First-principles data

* I-42d CuGaSe2(110) on R3c BiAlO3(11-20): r²SCAN+rVV10 shortest distance across the interface 1.86 angstrom
* tetragonal Ni₃P(110)/cubic TiPtSn(110) interface: r²SCAN+rVV10 shortest distance across the interface 2.43 angstrom, interfacial dipole energy 0.417 eV
* Fm-3m LaSb(100) on R3m MoS2(0001): r²SCAN+rVV10 shortest distance across the interface 3.17 angstrom, interfacial dipole energy -0.769 eV
* hexagonal AuSn(101̄0)/orthorhombic BiCuS₂(001) interface: r²SCAN+rVV10 shortest distance across the interface 2.55 angstrom, interfacial dipole energy -0.446 eV
* orthorhombic Ti₆Ge₅(010)/tetragonal SeO₂(100) interface: r²SCAN+rVV10 shortest distance across the interface 1.83 angstrom, interfacial dipole energy -2.67 eV
* cubic C(110)/orthorhombic Zn₂SnO₄(100) [spinel (110)] interface: r²SCAN+rVV10 shortest distance across the interface 1.42 angstrom
* I4/mmm Gd2BiO2(101) on P-3m1 CaZn2As2(0001): r²SCAN+rVV10 shortest distance across the interface 2.00 angstrom, interfacial dipole energy -1.78 eV
* orthorhombic Ag₃Sn(100)/tetragonal BaTe₂(101) interface: r²SCAN+rVV10 shortest distance across the interface 2.73 angstrom, interfacial dipole energy 0.505 eV
* Pm-3m TmIn3(111) on P-3m1 HfSe2(0001): r²SCAN+rVV10 shortest distance across the interface 3.02 angstrom, interfacial dipole energy -0.927 eV
* P-3m1 SiTe2(0001) on C2/c BiVO4(110): r²SCAN+rVV10 shortest distance across the interface 3.23 angstrom, interfacial dipole energy -0.173 eV
* TiO₂(112) [I4₁/amd]/rhombohedral LaAlO₃(011̄2) interface: r²SCAN+rVV10 shortest distance across the interface 1.82 angstrom
* cubic Pt(111)/monoclinic NiPS₃(001) interface: r²SCAN+rVV10 shortest distance across the interface 2.26 angstrom, interfacial dipole energy 0.379 eV